We ran revTPSS on tetragonal ordered Li$_{2}$Zr$_{0.5}$Ti$_{0.5}$SiO$_{5}$ (space group P4mm, No. 99) (remark: doubtful: it includes the strain energy of another functional's geometry) and found that its energy of mixing from Li2TiSiO5 and Li2ZrSiO5 in the P4/nmm structure is 7.262 meV/atom.